With r2SCANh, of the electrons alone, at long wavelengths, we obtain for monoclinic barium iodate in C2/c a double refraction of 0.153 and an optical index n of 1.768. Calculations on gamma-indium(II) selenide with HSE06 hybrid DFT yield a theoretical minimum direct band gap of 1.15 eV. In the lab, it shows a smallest direct gap of 1.35 eV (rhombohedral).